## InSb (F-43m) with Mg on 3.12% of the In sites (4.5×10²⁰ cm⁻³), periodic array of neutral dopants, at the undoped r2SCAN+rVV10 lattice, site symmetry -43m
r2SCAN results
remark: not checked against measurements
mean bond distance between the magnesium atom and its first neighbours: 2.781 Å
Mg off-center displacement: 0.00 Å
mean nearest-neighbour distance at the substitution site in the pristine host: 2.824 Å